We ran r2SCAN on Sn2Pd8Ge (Immm) and found that its formation energy per atom is -0.5 eV atom⁻¹. We ran r2SCAN+U on PbCrF5 (C2/c) and found that its formation energy per atom is -2.8 eV atom⁻¹.